{"compound": "AB-type thermal Al₃Sc ALD on Al/Sc-terminated Al₃Sc(111) with ScI₃ as pulse A and AlH₃(N(CH₃)₃) as pulse B", "system": "doses: 10 Pa for 2 s then 100 Pa for 10 s, with 5 s purges", "method": "a mean-field microkinetic model on r2SCAN+rVV10//rev-vdW-DF2 (worse than guessing on published processes)", "remark": "this model missed its lab check; some by-products' volatility is assumed; saturation is unsure, as dense layers rebuild the surface; the cycles deposit an excess of the co-reactant's metal; the co-reactant alone keeps depositing its own metal", "net growth per cycle of scandium at a deposition temperature of 300 °C [atoms/nm²]": 0.016}
{"compound": "thermal ALD of ScSi on Sc/Si-terminated ScSi(010) (axes c < a < b) from ScCp3, then SiH3Cl", "system": "doses: 10 Pa for 2 s then 100 Pa for 10 s, with 5 s purges", "method": "a mean-field microkinetic model on optB88-vdW//rev-vdW-DF2 (worse than guessing on published processes)", "remark": "this model missed its lab check; the model has no silicide that is richer in Si; the precursor already loosens a ligand as it lands; the model has no sink for the precursor's carbon, so any that stays limits growth; no growth of ScSi, with solid SiC favoured; that may be false, as this functional puts deposition too far uphill", "net growth per cycle of scandium at a deposition temperature of 200 °C [atoms/nm²]": 0.00, "net growth per cycle of scandium at a deposition temperature of 300 °C [atoms/nm²]": 0.00, "net growth per cycle of scandium at a deposition temperature of 400 °C [atoms/nm²]": 0.00}